DFT results

alpha-quartz SiO2 [P3221], B on Si's site next to N on O's site, charge +1, spin 1/2, about C1 symmetry, nucleus: O with 1 B at 1.32 Å and 1 Si at 1.65 Å, 2.4 Å from the atom with the most spin / HSE06 / isotropic hyperfine parameter a for ¹⁷O -8.90 MHz / ¹⁷O axial hyperfine parameter b with A∥ = a + 2b -1.91 MHz / electric quadrupole interaction constant eQV_zz/h of O-17 -5.18 MHz / nuclear quadrupole coupling asymmetry η 0.65 / ∫(ρ↑ − ρ↓) dV over the atom's Voronoi cell 0.010 electrons / spin-up minus spin-down s occupation in the atom's PAW sphere 0.001 electrons
baddeleyite-type HfO<sub>2</sub>, oxygen divacancy (Va<sub>O</sub>–Va<sub>O</sub>), charge -1, spin 1/2, on the O site with 4 Hf at a mean 2.20 Å and the O site with 4 Hf at a mean 2.20 Å, about Ci symmetry, nucleus: O with 3 Hf at 2.03 to 2.11 Å, 3.6 Å from the atom with the most spin, mean of 2 alike / r2SCAN on HSE06 geometries (remark: in a test radical the isotropic part was over 25% off the all-electron value) / isotropic hyperfine parameter a for ¹⁷O -6.57 MHz / ¹⁷O axial hyperfine parameter b with A∥ = a + 2b -2.12 MHz